Calculated properties

Within r²SCAN, W2Mo5Co (space group Pmmm) is found to have a magnetic moment of 0.29 Bohr magnetons per atom.
Sr2PtZn3Ga4 (space group P-4m2) was studied in MS-B86bl, where its E_f equals -0.46 eV/atom.